Computed values

| Compound | Symmetry | System | Theory | Remark | A_iso(⁶⁹Ga) [MHz] | Ga-69 dipolar hyperfine constant A_dip (A∥ = A_iso + 2A_dip) [MHz] |
|---|---|---|---|---|---|---|
| wurtzite gallium mononitride | P6₃mc | Be_Ga–V_Ga complex, charge -1, spin 3/2, about C1 symmetry, nucleus: Ga with 4 N at 1.92 to 1.95 Å, 5.23 Å from the atom with the most spin | r2SCAN on HSE06 geometries | the isotropic part lacks core polarization; in a test radical the isotropic part was over 25% off the all-electron value | -33.7 | 0.36 |